Computed values

TiVRu2 [Fm-3m, no. 225] by DFT-r2SCAN => colour CIELAB (L*) 84, colour CIELAB (a*) -3, colour CIELAB (b*) 0.00, colour CIELAB (C*) 3
MgZrCo2 [P4/mmm, no. 123] by DFT-r2SCAN => colour CIELAB (L*) 79, colour CIELAB (a*) -2, colour CIELAB (b*) 5, colour CIELAB (C*) 5
Ti2MoSi [P4/mmm, no. 123] by DFT-r2SCAN => colour CIELAB (L*) 80, colour CIELAB (a*) 1, colour CIELAB (b*) 1, colour CIELAB (C*) 2
ErPt2Si2 [P4/nmm, no. 129] by DFT-r2SCAN => colour CIELAB (L*) 71, colour CIELAB (a*) 1, colour CIELAB (b*) 7, colour CIELAB (C*) 7
NiCu3 [Cmmm] by DFT-r2SCAN => colour CIELAB (L*) 86, colour CIELAB (a*) 0.00, colour CIELAB (b*) 5, colour CIELAB (C*) 5
LuCu6O8 [Fm-3m] by DFT-r2SCAN => colour CIELAB (L*) 52, colour CIELAB (a*) 5, colour CIELAB (b*) -1, colour CIELAB (C*) 5
RhBi2 [P-1] by r²SCAN+rVV10 => colour CIELAB (L*) 77, colour CIELAB (a*) 1, colour CIELAB (b*) 1, colour CIELAB (C*) 1
Zr3Al [I4/mmm] by DFT-r2SCAN => colour CIELAB (L*) 80, colour CIELAB (a*) -3, colour CIELAB (b*) 1, colour CIELAB (C*) 3
CuNiS2 [Pmn21] by DFT-r2SCAN => colour CIELAB (L*) 80, colour CIELAB (a*) 1, colour CIELAB (b*) 10, colour CIELAB (C*) 10
Fr3Sb [P6_3/mmc, no. 194] by r²SCAN+rVV10 => colour CIELAB (L*) 63, colour CIELAB (a*) -4, colour CIELAB (b*) -2, colour CIELAB (C*) 5
CuCoPdS4 [Imma] by DFT-r2SCAN => colour CIELAB (L*) 76, colour CIELAB (a*) -3, colour CIELAB (b*) 3, colour CIELAB (C*) 4
Sc4MgCu [P4/mmm, no. 123] by DFT-r2SCAN => colour CIELAB (L*) 78, colour CIELAB (a*) -4, colour CIELAB (b*) 4, colour CIELAB (C*) 5
CsCl-type erbium antimonide by r²SCAN+rVV10 => colour CIELAB (L*) 66, colour CIELAB (a*) -9, colour CIELAB (b*) -9, colour CIELAB (C*) 13
LaPtAgAl2 [P4/nmm] by DFT-r2SCAN => colour CIELAB (L*) 79, colour CIELAB (a*) 4, colour CIELAB (b*) 2, colour CIELAB (C*) 4
La4Ni2Sn5 [C2/m, no. 12] by DFT-r2SCAN => colour CIELAB (L*) 75, colour CIELAB (a*) 2, colour CIELAB (b*) 2, colour CIELAB (C*) 2
Ca3In2Sn [Cmmm, no. 65] by DFT-r2SCAN => colour CIELAB (L*) 82, colour CIELAB (a*) 6, colour CIELAB (b*) 7, colour CIELAB (C*) 9
YbAu [Pnma, no. 62] by DFT-r2SCAN => colour CIELAB (L*) 82, colour CIELAB (a*) 1, colour CIELAB (b*) 12, colour CIELAB (C*) 12
LiGa [Fd-3m] by DFT-r2SCAN => colour CIELAB (L*) 80, colour CIELAB (a*) -1, colour CIELAB (b*) -3, colour CIELAB (C*) 3
PrCuGa3 [I4mm] by DFT-r2SCAN => colour CIELAB (L*) 82, colour CIELAB (a*) 0.00, colour CIELAB (b*) 1, colour CIELAB (C*) 1
HfAl2Si [Cmcm] by DFT-r2SCAN => colour CIELAB (L*) 83, colour CIELAB (a*) 0.00, colour CIELAB (b*) 2, colour CIELAB (C*) 2
MgNi4Au [F-43m, no. 216] by DFT-r2SCAN => colour CIELAB (L*) 81, colour CIELAB (a*) 2, colour CIELAB (b*) 3, colour CIELAB (C*) 4
AgSnTeSe [R-3m, no. 166] by r²SCAN+rVV10 => colour CIELAB (L*) 70, colour CIELAB (a*) -6, colour CIELAB (b*) 3, colour CIELAB (C*) 7
Y4BiPTe2 [P2/m, no. 10] by r²SCAN+rVV10 => colour CIELAB (L*) 61, colour CIELAB (a*) -1, colour CIELAB (b*) -1, colour CIELAB (C*) 2
Ta4GaC2As [P-6m2] by DFT-r2SCAN => colour CIELAB (L*) 75, colour CIELAB (a*) 3, colour CIELAB (b*) 0.00, colour CIELAB (C*) 3
Zn5Ga7 [C2/m, no. 12] by DFT-r2SCAN => colour CIELAB (L*) 94, colour CIELAB (a*) -1, colour CIELAB (b*) -1, colour CIELAB (C*) 1
gadolinium nickelate [R-3c, no. 167] by r²SCAN+U => colour CIELAB (L*) 51, colour CIELAB (a*) 6, colour CIELAB (b*) 17, colour CIELAB (C*) 18
Y3Pt4Ga2 [C2/m, no. 12] by DFT-r2SCAN => colour CIELAB (L*) 75, colour CIELAB (a*) 4, colour CIELAB (b*) 4, colour CIELAB (C*) 6
BaCuAl [Pnma, no. 62] by DFT-r2SCAN => colour CIELAB (L*) 80, colour CIELAB (a*) 3, colour CIELAB (b*) 1, colour CIELAB (C*) 4
CaY2Ni4Ga2 [C2/m, no. 12] by DFT-r2SCAN => colour CIELAB (L*) 77, colour CIELAB (a*) 3, colour CIELAB (b*) -1, colour CIELAB (C*) 3
MgZn12 [I4/mmm] by DFT-r2SCAN => colour CIELAB (L*) 92, colour CIELAB (a*) 0.00, colour CIELAB (b*) -1, colour CIELAB (C*) 1
Ca2NiP [Amm2, no. 38] by DFT-r2SCAN => colour CIELAB (L*) 72, colour CIELAB (a*) -6, colour CIELAB (b*) 13, colour CIELAB (C*) 15
Ba3IrCl2 [C2/m, no. 12] by r²SCAN+rVV10 => colour CIELAB (L*) 61, colour CIELAB (a*) 2, colour CIELAB (b*) -8, colour CIELAB (C*) 8